Computed values

r2SCAN+rVV10 gives C₂₂H₂₆F₄I₂N₄O₂ in P1̄ a bulk modulus B of 14 GPa.
DFT (r2SCAN) gives the Sc-Ir-Cu-Al compound Sc₄IrCu₂Al in R3̄m an Al quadrupolar coupling constant CQ (absolute value) of 2.99 MHz and a frequency of the uppermost Al NQR line of 0.898 MHz.